Calculated properties

[PET-OMat-S (machine-learned potential)] CaPdSn₂ [Cmcm], at 4 GPa: volume per atom = 22.4 A^3/atom
[BEEF-vdW] As₃B₄InN₂ [R3m]: volume per atom = 12.9 A^3/atom
[HSE06 hybrid DFT] Be₂Cd₃STe₄ [Cm]: volume per atom = 27.5 A^3/atom
[r2SCAN meta-GGA] Cu₃Ni₂ [Immm], +2% biaxial strain in the (100) plane (remark: doubtful): volume per atom = 11.3 A^3/atom
[SevenNet-0 (machine-learned potential)] B₂Co₉Ge₄ [I4̄2m]: volume per atom = 10.8 A^3/atom
[r2SCAN meta-GGA] Bi₂CoO₆ [P3̄1m]: volume per atom = 12.6 A^3/atom
[DFT (PBEsol)] Al₂As₅In₄N [Pm]: volume per atom = 23.9 A^3/atom
[r2SCAN+rVV10] MnPt3O8 [R-3m]: volume per atom = 11.5 A^3/atom